{"compound": "α-cristobalite SiO2(101) surface with 4.9 single silanol groups/nm²", "system": "reaction Ga-O-H* + SiH3(NiPr2) → Ga-O-SiH3* + HNiPr2 (next cycle's ligand exchange; following O-H* + GaMe3 → O-GaMe2* + CH4 and then O-GaMe2* + H2O → O-GaMe(OH)* + CH4 and then O-GaMe(OH)* + H2O → O-Ga(OH)2* + CH4; the grafted Ga is bonded to one O and one OH of the surface), calculated in a cell of 1.63 square nanometers", "method": "rev-vdW-DF2//r2SCAN+rVV10", "remark": "not checked against measurements; the reference surface relaxed to a lower form; the starting fragment isn't quite the equation's", "energy change on reactant adsorption (adsorbed minus separated) [eV]": -0.93, "reaction energy after byproduct desorption, relative to the separated reactants [eV]": -0.54, "energy of reaction with all products still adsorbed, relative to the isolated reactants [eV]": -0.89, "energy change on desorption of the product molecule (adsorbed → gas) [eV]": 0.35}